Computed values

[r²SCAN+U] BaNi2O15Sc8 (Cmc21, no. 36): percentage of the positive CTE contribution offset by negative-Grüneisen modes at 300 K (r2SCAN+U) = 0.00 %, mean linear CTE at 300 K (r2SCAN+U, full QHA) = 8.0 ×10⁻⁶ K⁻¹
[r²SCAN+U] AsNiO3 (P1, no. 1): percentage of the positive CTE contribution offset by negative-Grüneisen modes at 300 K (r2SCAN+U) = 1 %, mean linear CTE at 300 K (r2SCAN+U, full QHA) = 8.2 ×10⁻⁶ K⁻¹, tensile modulus × squared mean CLTE (300 K, r2SCAN+U) = 7.8 J/(m³ K²)
[r²SCAN+U] Cu3O4Sr (Cmmm, no. 65): percentage of the positive CTE contribution offset by negative-Grüneisen modes at 300 K (r2SCAN+U) = 1 %, mean linear CTE at 300 K (r2SCAN+U, full QHA) = 12.6 ×10⁻⁶ K⁻¹, thermoelastic relaxation strength ΔTE (r2SCAN+U, T = 300 K) = 10.48 parts per thousand
[r²SCAN+U+rVV10] CuMn3Br8 (C2/m): percentage of the positive CTE contribution offset by negative-Grüneisen modes at 300 K (r2SCAN+U) = 0.00 %, mean linear CTE at 300 K (r2SCAN+U, full QHA) = 30.2 ×10⁻⁶ K⁻¹, Young's modulus times the squared mean linear thermal expansion coefficient at 300 K from dispersion-corrected r2SCAN+U = 15.1 J/(m³ K²)
[r²SCAN+U] Cu3EuO4 (Pm-3n, no. 223): percentage of the positive CTE contribution offset by negative-Grüneisen modes at 300 K (r2SCAN+U) = 0.00 %, mean linear CTE at 300 K (r2SCAN+U, full QHA) = 10.1 ×10⁻⁶ K⁻¹, thermoelastic relaxation strength ΔTE (r2SCAN+U, T = 300 K) = 12.81 parts per thousand